DFT results

PBE predicts that the (11-20) surface of RuCoNi (P3m1, trigonal) (5.2 Å thick film) has a specific surface energy of 2.40 J m⁻².
PBEsol gives the (010) surface of Pt2GeCO2 (Pc, monoclinic) (16.2 Å thick film) a specific surface energy of 1.01 J m⁻².
SevenNet-l3i5+D3(BJ) (machine-learned potential) gives the (10-10) surface of CsCdBr3 (P63/mmc) (19.8 Å film) a specific surface energy of 0.14 J m⁻².
PBEsol gives the (110) surface of CsCl-type CaCd (13.3 Å thick film) a specific surface energy of 0.70 J m⁻².
PET-OMAD-S (machine-learned potential) predicts that the (110) surface of tantalum phosphide (TaP) (I4_1md, tetragonal) (5.9 Å thick film) has a specific surface energy of 2.57 J m⁻².
PBE predicts that the (100) surface of IrPtO4 (P-42_1m, tetragonal) (4.6 Å thick film) has a specific surface energy of 1.35 J m⁻².
PBE gives the (11-20) surface of InAlSb2 (R3m) (4.5 Å film) (remark: doubtful: it includes the strain energy of another functional's geometry) a specific surface energy of 0.34 J m⁻².
PBE gives the (100) surface of FeNiB2 (Pmn21) (6.1 Å film) (remark: doubtful) a specific surface energy of 2.97 J m⁻².
PET-OMAD-S (machine-learned potential) gives the (100) surface of B2Te5 (I4/m, tetragonal) (4.0 Å thick film) a specific surface energy of 0.32 J m⁻².
PBE predicts that the (110) surface of YCu (Pm-3m, cubic) (7.4 Å thick film) has a specific surface energy of 1.09 J m⁻².
PBE gives the (10-10) surface of TiPdGe (P-62m, hexagonal) (3.8 Å thick film) a specific surface energy of 1.61 J m⁻².
PET-OMAD-S (machine-learned potential) gives the (110) surface of Ti3Pd5 (P4/mmm, tetragonal) (4.7 Å thick film) a specific surface energy of 1.60 J m⁻².
r2SCAN+D3(BJ)-ATM gives the (10-10) surface of molybdenum mononitride (MoN) (P6_3/mmc, hexagonal) (12.3 Å thick film) a specific surface energy of 2.51 J m⁻².
PBEsol gives the (010) surface of RhCuAl2 (C2/m, monoclinic) (4.3 Å thick film) a specific surface energy of 1.91 J m⁻².
LDA predicts that the (001) surface of monoclinic ZrO2 (P21/c) (7.8 Å film) (remark: doubtful: it includes the strain energy of another functional's geometry) has a specific surface energy of 1.98 J m⁻². As measured, ZrO2 (monoclinic, P21/c) has a mean surface energy of 3.4 J/m² (surface enthalpy, anhydrous surface, averaged over facets, calorimetry on nanoparticles).
PBEsol predicts that the (11-20) surface of K4SeTe (R-3m) (8.3 Å film) has a specific surface energy of 0.24 J m⁻².